Calculated properties

With r²SCAN, we obtain for a Li interstitial defect complexed with Ca substituting for Ga in beta-gallium oxide (charge 0, on the Ga site with 6 O at 1.94 to 2.07 Å) (remark: such values missed their lab check) an initial-state O 1s binding-energy shift from the perfect crystal (one atom 3.3 Å from the defect's centre) of -0.91 eV, an initial-state O 1s binding-energy shift from the perfect crystal (one atom 3.5 Å from the defect's centre) of -0.83 eV, an initial-state O 1s binding-energy shift from the perfect crystal (one atom 4.2 Å from the defect's centre) of -0.52 eV and an initial-state O 1s binding-energy shift from the perfect crystal (one atom 4.4 Å from the defect's centre) of 0.14 eV.
Calculations on one V atom on free-standing monolayer 1T-HfSe2 with one Se vacancy in the upper face (where it lands from below) with r2SCAN+rVV10 (remark: this method missed its lab check) yield a height above the sheet's mid-plane of -1.84 Å.
Calculations on a Ga atom (bonded to 4 O at 1.80 to 1.91 Å) in gallium zinc oxide (amorphous, 1 Ga per 2 Zn) (defect-free, quenched sample 7) with r2SCAN with semicore states (remark: such values missed their lab check; a learned potential made the glass) yield a quadrupole coupling C_Q of ⁷¹Ga of 19.5 MHz.
With r²SCAN, we obtain for interstitial Be (Be_i) diffusion in molybdenum phosphide in P-6m2, No. 187 a Bader charge of Be (at the transition state) of 1.51 e, a magnetic moment of Be (at the transition state) of 0 μB, a relaxation volume (at the transition state) of 8.8 Å³, a shortest Be-Mo distance (at the transition state) of 2.14 Å and a shortest Be-P distance (at the transition state) of 2.41 Å.